Simulation summary

At the DFT-r2SCAN level, YbLuRh<sub>4</sub> [No. 216] shows a volume of 17.1 A^3/atom.